Calculated properties

crystal & symmetry & functional & bulk modulus [GPa] \\
\hline
VFe2Pd6 & No. 69 & PET-OMat-S (machine-learned potential) & 150 \\
MgY2Se4 & No. 82 & HSE & 20 \\
Mg2Hg4Se4TeS & Cm & PET-OMat-S (machine-learned potential) & 41 \\
AuCu8 & No. 139 & r²SCAN & 162 \\
Nb2MnPd9 & No. 123 & GGA-PBEsol & 206 \\
Ti4Ru2NiAl9 & No. 99 & HSE & 142 \\
Hf2CrNi & P4/mmm & r²SCAN & 137 \\
ZnWSe4 & No. 13 & GGA-PBEsol & 59 \\
SrMg4Ge3 & No. 123 & SevenNet-0 (machine-learned potential) & 47 \\
Cd4S2SeTe & No. 156 & Stillinger-Weber (force field) & 53 \\
PdAgZnIn & No. 216 & HSE & 109 \\
RbCaSbBr6 & P312 & PET-MAD-S 1.6 (machine-learned potential) & 11 \\
Cs2ThCl6 & No. 225 & r²SCAN & 10 \\
Na2CoS2 & No. 72 & GGA-PBEsol & 39 \\
MoMnIr2 & No. 123 & GGA-PBEsol & 316 \\
C5H4Cl2OS2 & No. 15 & SevenNet-0+D3(BJ) (machine-learned potential) & 14 \\